First-principles data

Formula	Space group	Case	Theory	Result
CrRu₄V₃	Im3̄m	-	GGA-PBEsol	mean density of states in a window of roughly ±0.4 eV centred on EF 1.293 states/eV per atom; spin polarization around the Fermi energy 27.37 %; arithmetic mean of the Voigt and Reuss shear moduli 102.0 GPa; isotropic Young's modulus in the Voigt–Reuss–Hill (VRH) scheme 271.4 GPa; ω_max(Γ) of the simulation cell 270.0 cm^-1; largest on-site spin moment 2.360 μB
CoHfSi	Pnma	Cd_{Hf}, sublattice concentration 1/8	vdW-DF-C09	mean density of states in a window of roughly ±0.4 eV centred on EF 0.686 states/eV per atom
bis(hydrazine)manganese(II) chloride	C2/m	-	HSE	calculated largest gap near EF 4.860 eV; calculated HOMO-LUMO gap 4.860 eV; largest on-site spin moment 4.505 μB
Ni₃PtSi₄	P2₁/m	-	PET-OMat-S (machine-learned potential)	E_form -0.51 eV atom⁻¹